Relaxed structures from a DFT study of Te on Si's site near the interface of pseudomorphic Si0.75Ge0.25 on Si(001)

They can include metastable forms and reference structures, such as a clean host or a free molecule. Learned potentials proposed many of the starting structures, and made any amorphous part.

A periodic cell (Ge30Si209Te, charge +2), relaxed in HSE06:
240
Lattice="12.174 0 0 0 12.174 0 0 0 32.9198" pbc="T T T"
Si 7.914 0.599 0.688
Si 11.564 1.855 0.694
Si 3.037 3.031 0.713
Si 6.679 4.288 0.69
Ge 10.343 5.475 0.717
Si 1.83 6.684 0.71
Si 5.469 7.927 0.708
Ge 9.12 9.136 0.716
Ge 0.63 10.307 0.693
Si 4.27 11.565 0.717
Ge 0.013 0.026 2.087
Si 3.659 1.215 2.079
Ge 7.31 2.444 2.082
Si 10.969 3.632 2.106
Si 2.405 4.849 2.059
Si 6.106 6.11 2.053
Si 9.752 7.31 2.12
Si 1.231 8.478 2.108
Si 4.856 9.739 2.086
Si 8.47 10.98 2.087
Ge 4.248 5.497 3.434
Si 7.911 6.711 3.432
Si 1.865 0.611 3.464
Si 5.469 1.796 3.458
Si 9.164 3.029 3.474
Si 0.603 4.276 3.457
Si 11.582 7.893 3.474
Si 3.04 9.136 3.463
Si 6.669 10.354 3.458
Ge 10.305 11.569 3.494
Si 6.088 0.004 4.833
Ge 8.533 4.879 4.848
Si 3.609 7.319 4.835
Si 7.295 8.517 4.782
Si 10.975 9.709 4.822
Si 2.468 10.975 4.818
Si 9.72 1.245 4.891
Ge 1.209 2.435 4.864
Ge 4.869 3.626 4.871
Si 0.005 6.077 4.852
Si 7.886 0.643 6.215
Si 10.384 5.464 6.245
Si 1.822 6.682 6.217
Ge 5.48 7.883 6.195
Ge 9.135 9.077 6.193
Ge 0.621 10.37 6.215
Si 4.261 11.619 6.192
Si 11.534 1.826 6.265
Si 3.029 3.05 6.278
Si 6.708 4.252 6.256
Si -0.001 0.029 7.634
Si 3.656 1.226 7.609
Si 7.303 2.44 7.611
Si 10.958 3.65 7.63
Si 2.428 4.879 7.614
Si 6.08 6.051 7.614
Si 9.721 7.246 7.609
Si 1.208 8.498 7.571
Ge 4.883 9.787 7.587
Ge 8.54 10.976 7.6
Si 1.834 0.632 8.976
Si 5.476 1.857 8.967
Si 9.126 3.029 8.983
Si 0.613 4.266 8.988
Si 4.262 5.444 8.975
Si 7.903 6.646 8.962
Ge 11.554 7.916 8.99
Ge 3.006 9.145 8.986
Si 6.712 10.356 8.988
Si 10.376 11.575 9.011
Si 1.256 2.455 10.342
Si 8.485 4.841 10.338
Ge 6.118 0.03 10.36
Si 9.728 1.21 10.351
Si 4.868 3.647 10.367
Si 0.026 6.076 10.369
Ge 3.661 7.269 10.392
Ge 7.315 8.502 10.361
Si 10.95 9.762 10.396
Si 2.375 10.988 10.357
Ge 11.59 1.793 11.721
Si 3.046 3.058 11.739
Si 6.69 4.253 11.736
Ge 10.319 5.508 11.716
Si 0.605 10.346 11.748
Ge 4.22 11.582 11.744
Si 7.949 0.632 11.772
Si 1.811 6.669 11.772
Si 5.5 7.87 11.779
Si 9.135 9.163 11.763
Si 3.617 1.249 13.126
Si 7.322 2.455 13.113
Si 2.45 4.865 13.13
Si 6.106 6.06 13.137
Si 9.688 7.336 13.121
Si 1.242 8.525 13.092
Si 8.518 10.972 13.132
Si 0.008 12.133 13.143
Ge 10.947 3.652 13.152
Ge 4.887 9.715 13.163
Si 1.826 0.591 14.486
Ge 5.477 1.831 14.512
Si 9.09 3.076 14.525
Si 0.648 4.237 14.489
Si 4.277 5.459 14.498
Si 7.906 6.701 14.517
Ge 11.557 7.951 14.473
Si 3.016 9.103 14.52
Si 6.73 10.361 14.541
Si 10.339 11.575 14.488
Ge 9.707 1.224 15.901
Ge 1.23 2.417 15.911
Si 4.881 3.679 15.913
Si 8.505 4.888 15.896
Ge 12.143 6.052 15.878
Si 3.707 7.302 15.859
Si 7.313 8.524 15.887
Si 10.895 9.765 15.876
Si 2.475 10.962 15.854
Si 6.089 12.155 15.911
Si 0.538 10.564 17.122
Si 1.928 6.495 17.152
Si 7.874 0.602 17.302
Si 11.545 1.847 17.298
Si 3.087 3.035 17.285
Si 6.7 4.269 17.275
Si 10.314 5.45 17.294
Si 5.5 7.906 17.266
Si 9.112 9.144 17.28
Si 4.259 11.57 17.27
Si 3.674 1.215 18.649
Si 7.296 2.442 18.647
Si 6.09 6.085 18.64
Si 9.688 7.291 18.618
Te 1.223 8.531 18.641
Si 4.918 9.751 18.612
Si 12.157 0.05 18.686
Si 10.934 3.651 18.669
Si 2.461 4.817 18.695
Si 8.51 10.96 18.651
Si 1.843 0.628 20.009
Si 5.486 1.829 20.02
Si 9.114 3.036 20.023
Si 0.595 4.248 20.015
Si 4.286 5.473 20.021
Si 7.893 6.691 20.027
Si 6.707 10.352 20.03
Si 10.328 11.569 20.015
Si 11.37 7.846 20.16
Si 3.243 9.2 20.163
Si 6.091 0.007 21.383
Si 9.733 1.219 21.387
Si 1.217 2.436 21.39
Si 4.874 3.647 21.389
Si 8.515 4.864 21.381
Si 0.01 6.042 21.421
Si 3.673 7.264 21.421
Si 7.301 8.521 21.385
Si 10.935 9.78 21.419
Si 2.429 11.008 21.419
Si 7.913 0.606 22.749
Si 11.562 1.824 22.742
Si 3.044 3.048 22.744
Si 6.696 4.259 22.75
Si 10.328 5.466 22.76
Si 1.825 6.702 22.767
Si 5.495 7.915 22.769
Si 9.111 9.128 22.766
Si 0.61 10.346 22.764
Si 4.279 11.581 22.763
Si 12.17 0.007 24.111
Si 3.651 1.23 24.114
Si 7.305 2.432 24.107
Si 10.955 3.643 24.113
Si 2.436 4.865 24.112
Si 6.092 6.079 24.117
Si 9.739 7.301 24.114
Si 1.216 8.525 24.123
Si 4.869 9.743 24.114
Si 8.516 10.963 24.118
Si 1.825 0.613 25.468
Si 5.481 1.829 25.468
Si 9.127 3.038 25.47
Si 0.606 4.262 25.468
Si 4.261 5.479 25.469
Si 7.915 6.692 25.474
Si 11.561 7.912 25.474
Si 3.046 9.135 25.473
Si 6.693 10.348 25.475
Si 10.347 11.566 25.472
Si 6.083 0.002 26.828
Si 9.739 1.218 26.832
Si 1.217 2.438 26.828
Si 4.87 3.652 26.826
Si 8.521 4.863 26.829
Si 12.172 6.086 26.83
Si 3.652 7.305 26.824
Si 7.306 8.52 26.828
Si 10.956 9.741 26.83
Si 2.434 10.963 26.827
Si 7.909 0.608 28.185
Si 11.566 1.83 28.187
Si 3.045 3.046 28.184
Si 6.692 4.258 28.186
Si 10.345 5.473 28.185
Si 1.827 6.699 28.182
Si 5.478 7.91 28.179
Si 9.129 9.133 28.186
Si 0.61 10.35 28.183
Si 4.258 11.568 28.187
Si 0.005 0.002 29.54
Si 3.651 1.222 29.546
Si 7.298 2.431 29.545
Si 2.437 4.873 29.539
Si 6.078 6.084 29.54
Si 9.733 7.3 29.537
Si 1.221 8.525 29.54
Si 4.872 9.735 29.533
Si 8.52 10.96 29.544
Si 10.956 3.653 29.551
Si 1.828 0.61 30.902
Si 5.474 1.827 30.91
Si 9.124 3.039 30.901
Si 0.617 4.265 30.899
Si 4.256 5.48 30.906
Si 7.902 6.697 30.891
Si 11.563 7.908 30.885
Si 3.054 9.125 30.896
Si 6.69 10.349 30.896
Si 10.351 11.574 30.893
Si 8.494 4.867 32.242
Si 0.02 6.098 32.25
Si 7.274 8.515 32.246
Si 10.953 9.735 32.224
Si 2.475 10.96 32.245
Si 9.742 1.218 32.264
Si 1.22 2.438 32.259
Si 4.856 3.654 32.269
Si 3.649 7.304 32.271
Si 6.086 12.171 32.263

A periodic cell (Ge30Si209Te, charge +1, net moment 1 μB), relaxed in HSE06:
240
Lattice="12.174 0 0 0 12.174 0 0 0 32.9198" pbc="T T T"
Si 7.914 0.599 0.687
Si 11.563 1.855 0.693
Si 3.037 3.031 0.711
Si 6.678 4.288 0.689
Ge 10.343 5.475 0.715
Si 1.829 6.684 0.709
Si 5.468 7.927 0.707
Ge 9.12 9.136 0.714
Ge 0.629 10.307 0.691
Si 4.269 11.565 0.716
Ge 0.013 0.026 2.086
Si 3.66 1.215 2.078
Ge 7.31 2.444 2.081
Si 10.969 3.633 2.104
Si 2.405 4.85 2.058
Si 6.106 6.11 2.052
Si 9.752 7.31 2.119
Si 1.231 8.478 2.107
Si 4.856 9.739 2.086
Si 8.47 10.98 2.086
Ge 4.248 5.497 3.434
Si 7.911 6.711 3.432
Si 1.866 0.611 3.464
Si 5.469 1.797 3.457
Si 9.164 3.03 3.474
Si 0.602 4.277 3.456
Si 11.582 7.894 3.473
Si 3.04 9.136 3.463
Si 6.669 10.354 3.457
Ge 10.305 11.57 3.494
Si 6.088 0.004 4.834
Ge 8.533 4.88 4.848
Si 3.61 7.32 4.835
Si 7.295 8.518 4.782
Si 10.975 9.709 4.823
Si 2.468 10.975 4.819
Si 9.72 1.246 4.891
Ge 1.209 2.436 4.864
Ge 4.869 3.626 4.872
Si 0.005 6.078 4.852
Si 7.886 0.643 6.216
Si 10.384 5.465 6.245
Si 1.822 6.683 6.218
Ge 5.48 7.885 6.196
Ge 9.135 9.078 6.194
Ge 0.621 10.37 6.216
Si 4.261 11.619 6.193
Si 11.534 1.826 6.265
Si 3.029 3.052 6.278
Si 6.708 4.253 6.256
Si 0 0.03 7.636
Si 3.655 1.228 7.609
Si 7.304 2.441 7.612
Si 10.96 3.651 7.63
Si 2.429 4.88 7.616
Si 6.081 6.053 7.615
Si 9.722 7.247 7.61
Si 1.209 8.499 7.574
Ge 4.883 9.788 7.589
Ge 8.54 10.976 7.602
Si 1.835 0.633 8.979
Si 5.474 1.86 8.966
Si 9.128 3.03 8.984
Si 0.614 4.268 8.991
Si 4.263 5.447 8.976
Si 7.904 6.647 8.964
Ge 11.555 7.917 8.993
Ge 3.006 9.146 8.989
Si 6.713 10.357 8.99
Si 10.376 11.575 9.013
Si 1.256 2.456 10.346
Si 8.489 4.842 10.339
Ge 6.115 0.032 10.36
Si 9.729 1.211 10.353
Si 4.87 3.651 10.367
Si 0.028 6.077 10.373
Ge 3.662 7.27 10.396
Ge 7.316 8.503 10.364
Si 10.951 9.763 10.401
Si 2.376 10.99 10.361
Ge 11.59 1.792 11.724
Si 3.049 3.065 11.738
Si 6.694 4.254 11.735
Ge 10.321 5.509 11.721
Ge 4.22 11.583 11.747
Si 7.946 0.635 11.77
Si 1.811 6.672 11.778
Si 5.502 7.872 11.783
Si 9.136 9.165 11.767
Si 0.606 10.346 11.754
Si 3.618 1.255 13.123
Si 7.323 2.457 13.114
Si 2.451 4.867 13.135
Si 6.11 6.059 13.136
Si 9.692 7.338 13.125
Si 1.242 8.527 13.102
Si 8.515 10.978 13.13
Si 0.01 12.134 13.148
Ge 10.95 3.651 13.155
Ge 4.885 9.716 13.168
Si 1.832 0.594 14.487
Ge 5.478 1.833 14.515
Si 9.09 3.077 14.529
Si 0.649 4.241 14.496
Si 4.282 5.463 14.498
Si 7.909 6.703 14.519
Ge 11.556 7.953 14.485
Si 3.019 9.104 14.53
Si 6.731 10.362 14.543
Si 10.336 11.575 14.487
Ge 9.71 1.225 15.904
Ge 1.231 2.417 15.915
Si 4.878 3.681 15.917
Si 8.507 4.891 15.9
Ge 12.154 6.053 15.886
Si 3.707 7.296 15.86
Si 7.315 8.525 15.891
Si 10.897 9.777 15.876
Si 2.469 10.968 15.854
Si 6.088 12.155 15.915
Si 1.946 6.477 17.148
Si 0.526 10.604 17.098
Si 7.876 0.601 17.303
Si 11.545 1.853 17.305
Si 3.088 3.03 17.292
Si 6.699 4.271 17.276
Si 10.315 5.464 17.294
Si 5.497 7.907 17.263
Si 9.118 9.143 17.278
Si 4.26 11.558 17.267
Si 3.675 1.203 18.648
Si 7.296 2.442 18.645
Si 6.084 6.086 18.641
Si 9.69 7.297 18.623
Te 1.217 8.534 18.64
Si 4.914 9.745 18.614
Si 12.158 0.056 18.68
Si 10.933 3.663 18.668
Si 2.461 4.81 18.692
Si 8.517 10.96 18.652
Si 1.84 0.623 20.011
Si 5.485 1.825 20.018
Si 9.115 3.039 20.021
Si 0.597 4.251 20.017
Si 4.279 5.47 20.022
Si 7.895 6.692 20.021
Si 6.705 10.35 20.023
Si 10.336 11.57 20.016
Si 11.346 7.839 20.183
Si 3.257 9.195 20.172
Si 6.088 0.003 21.378
Si 9.732 1.218 21.383
Si 1.216 2.434 21.384
Si 4.875 3.645 21.386
Si 8.517 4.866 21.378
Si 0.004 6.042 21.42
Si 3.674 7.264 21.419
Si 7.3 8.52 21.38
Si 10.93 9.776 21.418
Si 2.431 11 21.412
Si 7.91 0.605 22.745
Si 11.561 1.822 22.739
Si 3.043 3.048 22.74
Si 6.698 4.257 22.746
Si 10.332 5.461 22.758
Si 1.825 6.697 22.759
Si 5.494 7.91 22.764
Si 9.109 9.13 22.762
Si 0.607 10.348 22.754
Si 4.274 11.58 22.757
Si 12.169 0.004 24.108
Si 3.651 1.229 24.112
Si 7.304 2.431 24.104
Si 10.952 3.638 24.114
Si 2.435 4.865 24.109
Si 6.095 6.078 24.115
Si 9.739 7.3 24.107
Si 1.215 8.523 24.114
Si 4.867 9.742 24.107
Si 8.51 10.961 24.117
Si 1.823 0.612 25.464
Si 5.479 1.829 25.466
Si 9.126 3.034 25.47
Si 0.606 4.26 25.465
Si 4.262 5.477 25.465
Si 7.918 6.69 25.471
Si 11.561 7.911 25.468
Si 3.043 9.134 25.466
Si 6.687 10.348 25.473
Si 10.344 11.564 25.468
Si 6.079 0.001 26.827
Si 9.736 1.214 26.831
Si 1.216 2.437 26.825
Si 4.87 3.652 26.823
Si 8.522 4.861 26.827
Si 12.172 6.085 26.825
Si 3.651 7.304 26.818
Si 7.305 8.519 26.823
Si 10.955 9.739 26.824
Si 2.433 10.961 26.821
Si 7.906 0.606 28.184
Si 11.565 1.829 28.184
Si 3.045 3.045 28.18
Si 6.692 4.257 28.184
Si 10.346 5.472 28.182
Si 1.826 6.698 28.178
Si 5.477 7.909 28.175
Si 9.128 9.131 28.182
Si 0.609 10.349 28.178
Si 4.255 11.568 28.184
Si 0.004 0.001 29.537
Si 3.65 1.222 29.544
Si 7.297 2.43 29.543
Si 10.956 3.652 29.549
Si 2.436 4.873 29.536
Si 6.078 6.083 29.537
Si 9.733 7.299 29.534
Si 1.22 8.524 29.536
Si 4.871 9.735 29.53
Si 8.519 10.958 29.542
Si 1.826 0.609 30.901
Si 5.473 1.827 30.908
Si 9.123 3.039 30.898
Si 0.616 4.264 30.898
Si 4.255 5.48 30.904
Si 7.901 6.696 30.889
Si 11.563 7.907 30.881
Si 3.053 9.124 30.893
Si 6.689 10.348 30.894
Si 10.351 11.573 30.891
Si 8.493 4.866 32.24
Si 0.019 6.098 32.248
Si 7.273 8.515 32.245
Si 10.953 9.735 32.222
Si 2.474 10.96 32.242
Si 9.742 1.218 32.262
Si 1.219 2.438 32.258
Si 4.855 3.653 32.267
Si 3.649 7.304 32.269
Si 6.085 12.17 32.261

A periodic cell (Ge30Si209Te), relaxed in HSE06:
240
Lattice="12.174 0 0 0 12.174 0 0 0 32.9198" pbc="T T T"
Si 7.914 0.599 0.687
Si 11.563 1.855 0.693
Si 3.037 3.031 0.712
Si 6.678 4.288 0.689
Ge 10.342 5.475 0.715
Si 1.829 6.684 0.709
Si 5.468 7.927 0.707
Ge 9.12 9.135 0.715
Ge 0.629 10.307 0.691
Si 4.269 11.565 0.716
Ge 0.013 0.026 2.087
Si 3.66 1.215 2.078
Ge 7.31 2.444 2.081
Si 10.969 3.633 2.105
Si 2.405 4.849 2.059
Si 6.106 6.11 2.052
Si 9.752 7.31 2.12
Si 1.231 8.477 2.108
Si 4.856 9.739 2.086
Si 8.47 10.98 2.087
Ge 4.248 5.497 3.435
Si 7.911 6.711 3.433
Si 1.866 0.611 3.464
Si 5.469 1.796 3.458
Si 9.164 3.03 3.475
Si 0.602 4.277 3.457
Si 11.582 7.894 3.474
Si 3.04 9.136 3.464
Si 6.669 10.354 3.458
Ge 10.305 11.57 3.496
Si 6.088 0.004 4.835
Ge 8.534 4.88 4.85
Si 3.61 7.32 4.837
Si 7.295 8.517 4.783
Si 10.975 9.709 4.825
Si 2.468 10.975 4.82
Si 9.72 1.246 4.892
Ge 1.21 2.435 4.864
Ge 4.869 3.626 4.873
Si 0.006 6.078 4.853
Si 7.886 0.643 6.217
Si 10.386 5.464 6.247
Si 1.823 6.683 6.22
Ge 5.481 7.885 6.198
Ge 9.136 9.077 6.196
Ge 0.622 10.37 6.218
Si 4.262 11.619 6.195
Si 11.536 1.826 6.266
Si 3.029 3.051 6.28
Si 6.709 4.253 6.258
Si 0.001 0.03 7.638
Si 3.656 1.228 7.611
Si 7.305 2.441 7.613
Si 10.962 3.65 7.631
Si 2.43 4.88 7.618
Si 6.083 6.053 7.616
Si 9.723 7.246 7.612
Si 1.21 8.498 7.576
Ge 4.884 9.788 7.591
Ge 8.541 10.976 7.603
Si 1.835 0.633 8.982
Si 5.475 1.86 8.968
Si 9.131 3.029 8.984
Si 0.616 4.267 8.993
Si 4.265 5.447 8.978
Si 7.906 6.646 8.965
Ge 11.556 7.916 8.996
Ge 3.007 9.145 8.992
Si 6.714 10.357 8.992
Si 10.377 11.574 9.015
Si 1.257 2.456 10.349
Si 8.493 4.84 10.339
Ge 6.115 0.033 10.362
Si 9.73 1.21 10.355
Si 4.872 3.652 10.369
Si 0.03 6.076 10.376
Ge 3.663 7.269 10.4
Ge 7.318 8.503 10.367
Si 10.953 9.763 10.404
Si 2.376 10.989 10.364
Ge 11.591 1.79 11.727
Si 3.051 3.066 11.741
Si 6.7 4.253 11.735
Ge 10.322 5.508 11.724
Ge 4.222 11.582 11.75
Si 7.946 0.635 11.771
Si 1.813 6.672 11.782
Si 5.505 7.871 11.786
Si 9.137 9.165 11.77
Si 0.608 10.344 11.757
Si 3.62 1.255 13.124
Si 7.326 2.457 13.116
Si 2.454 4.867 13.139
Si 6.115 6.055 13.134
Si 9.695 7.338 13.127
Si 1.244 8.526 13.108
Si 8.516 10.979 13.13
Ge 10.953 3.65 13.158
Ge 4.886 9.714 13.169
Si 0.012 12.132 13.152
Si 1.835 0.591 14.491
Ge 5.48 1.833 14.518
Si 9.091 3.077 14.532
Si 0.652 4.241 14.502
Si 4.287 5.464 14.499
Si 7.912 6.702 14.52
Ge 11.556 7.953 14.492
Si 3.022 9.104 14.536
Si 6.731 10.361 14.544
Si 10.337 11.573 14.49
Ge 9.713 1.224 15.908
Ge 1.232 2.415 15.919
Si 4.877 3.681 15.92
Si 8.511 4.891 15.904
Ge 12.162 6.053 15.89
Si 3.712 7.293 15.858
Si 7.317 8.524 15.893
Si 10.899 9.778 15.878
Si 2.466 10.967 15.858
Si 6.088 12.153 15.918
Si 1.961 6.467 17.139
Si 0.522 10.61 17.095
Si 7.877 0.599 17.306
Si 11.547 1.852 17.311
Si 3.088 3.028 17.296
Si 6.7 4.272 17.278
Si 10.317 5.47 17.295
Si 5.497 7.909 17.262
Si 9.123 9.14 17.277
Si 4.261 11.552 17.267
Si 3.675 1.197 18.649
Si 7.297 2.442 18.645
Si 6.08 6.087 18.642
Si 9.693 7.299 18.628
Te 1.214 8.529 18.646
Si 4.91 9.742 18.616
Si 12.159 0.054 18.681
Si 10.932 3.666 18.669
Si 2.461 4.809 18.689
Si 8.521 10.957 18.654
Si 1.839 0.621 20.014
Si 5.485 1.823 20.018
Si 9.115 3.04 20.022
Si 0.598 4.254 20.02
Si 4.274 5.47 20.024
Si 7.897 6.692 20.019
Si 6.701 10.349 20.02
Si 10.34 11.57 20.02
Si 11.325 7.841 20.204
Si 3.266 9.195 20.181
Si 6.086 0 21.376
Si 9.73 1.218 21.384
Si 1.216 2.434 21.381
Si 4.874 3.645 21.385
Si 8.519 4.868 21.376
Si 0 6.045 21.419
Si 3.675 7.264 21.419
Si 7.3 8.52 21.379
Si 10.925 9.778 21.422
Si 2.43 10.996 21.41
Si 7.907 0.604 22.745
Si 11.561 1.821 22.738
Si 3.042 3.049 22.739
Si 6.699 4.257 22.745
Si 10.334 5.461 22.757
Si 1.826 6.694 22.754
Si 5.492 7.91 22.761
Si 9.107 9.132 22.762
Si 0.605 10.351 22.751
Si 4.27 11.579 22.754
Si 12.166 0.004 24.108
Si 3.649 1.229 24.112
Si 7.303 2.43 24.104
Si 10.951 3.637 24.116
Si 2.435 4.866 24.108
Si 6.096 6.079 24.114
Si 9.739 7.3 24.104
Si 1.214 8.523 24.109
Si 4.864 9.742 24.104
Si 8.504 10.961 24.12
Si 1.821 0.614 25.464
Si 5.477 1.829 25.466
Si 9.125 3.033 25.47
Si 0.606 4.259 25.466
Si 4.262 5.478 25.464
Si 7.92 6.69 25.471
Si 11.56 7.912 25.465
Si 3.041 9.134 25.463
Si 6.682 10.35 25.474
Si 10.341 11.565 25.468
Si 6.076 0.002 26.827
Si 9.733 1.213 26.831
Si 1.215 2.437 26.824
Si 4.869 3.653 26.823
Si 8.521 4.861 26.827
Si 12.171 6.085 26.823
Si 3.65 7.305 26.816
Si 7.303 8.519 26.822
Si 10.953 9.739 26.822
Si 2.431 10.961 26.82
Si 7.904 0.605 28.184
Si 11.564 1.829 28.183
Si 3.044 3.045 28.18
Si 6.692 4.258 28.184
Si 10.346 5.472 28.181
Si 1.826 6.697 28.176
Si 5.476 7.909 28.174
Si 9.128 9.131 28.181
Si 0.607 10.349 28.176
Si 4.252 11.568 28.185
Si 0.003 0.001 29.536
Si 3.648 1.222 29.544
Si 7.296 2.43 29.543
Si 10.956 3.652 29.548
Si 2.436 4.873 29.535
Si 6.077 6.084 29.537
Si 9.732 7.299 29.532
Si 1.219 8.525 29.535
Si 4.869 9.735 29.529
Si 8.518 10.957 29.542
Si 1.825 0.61 30.901
Si 5.471 1.827 30.909
Si 9.123 3.039 30.898
Si 0.616 4.265 30.897
Si 4.254 5.48 30.904
Si 7.901 6.697 30.888
Si 11.562 7.907 30.881
Si 3.052 9.125 30.893
Si 6.688 10.348 30.893
Si 10.35 11.573 30.891
Si 8.492 4.867 32.24
Si 0.019 6.098 32.247
Si 7.272 8.514 32.245
Si 10.952 9.735 32.221
Si 2.474 10.96 32.242
Si 9.742 1.218 32.262
Si 1.219 2.438 32.258
Si 4.854 3.654 32.267
Si 3.648 7.304 32.269
Si 6.085 12.17 32.261
